{"formula": "substitutional F on the O site in amorphous Ga-Zn-O (Ga:Zn = 1:2)", "case": "averaged over sites, EF = CBM, ½F2 and ½O2 references", "xc": "r²SCAN", "remark": "a learned potential made the glass; not checked against measurements", "formation energy in charge state +1 [eV]": -0.74}
{"formula": "W_Al substitution at the CSL Σ9 (221)[1-10] symmetric tilt boundary in NiAl (CsCl structure)", "case": "Al substitutional site, 0.2 Å off the boundary plane, 1 solute/0.74 nm²", "xc": "r²SCAN", "remark": "not checked against measurements", "solute segregation energy, referenced to a substitutional site in bulk NiAl (negative values favour segregation) [eV]": -0.33}
{"formula": "C on O's site near the interface of amorphous HfO2 on amorphous InGaZn4O7", "case": "3.7 Å into the amorphous InGaZn4O7 from interface 1", "xc": "r²SCAN", "remark": "one site in one model; one charge is only metastable; includes a wider rearrangement of the stack; an unsure charge correction; the same calculation in HSE06 missed its lab check", "(+5/+4) charge transition level above the a-InGaZn4O7 VBM [eV]": -2.40}
{"formula": "pentatitanium trisilicide (Ti5Si3)", "sg": "P6_3/mcm, hexagonal", "case": "interstitial vanadium diffusion", "xc": "optB86b-vdW on r2SCAN geometries", "V magnetic moment at the saddle point [μ_B]": 0}